* ZnCoAlO$_{4}$ [Imma], temperature: 300: Boltzmann equation in the hybrid HSE06 mean phonon thermal conductivity at 300 K from Boltzmann transport with the HSE06 hybrid functional 42.71 W m-1 K-1, phonon thermal conductivity κ$_{ph}$ at 300 K in the direction of poorest heat conduction, calculated with HSE06 41.1 W m-1 K-1, anisotropy factor κ$_{lat}$(max)/κ$_{lat}$(min) at T = 300 K from the BTE with the HSE06 hybrid functional 1.11, mean relative phonon linewidth at 300 K (BTE, HSE06) 0.53 %, relative weight of the Wigner coherence term in κ$_{lat}$ at 300 K (BTE with the HSE06 hybrid functional) 0.72 %
* BaSr$_{3}$Sc$_{2}$Ga$_{2}$O$_{10}$ [P1], temperature: 300: Boltzmann equation in the hybrid HSE06 mean phonon thermal conductivity at 300 K from Boltzmann transport with the HSE06 hybrid functional 2.41 W m-1 K-1, lowest directional lattice thermal conductivity at 300 K from the Boltzmann transport equation with HSE06 2.24 W m-1 K-1, anisotropy factor κ$_{lat}$(max)/κ$_{lat}$(min) at T = 300 K from the BTE with the HSE06 hybrid functional 1.13, mean relative phonon linewidth at 300 K (HSE06) 3.7 %, relative weight of the Wigner coherence term in κ$_{lat}$ at 300 K (BTE with the HSE06 hybrid functional) 23.86 %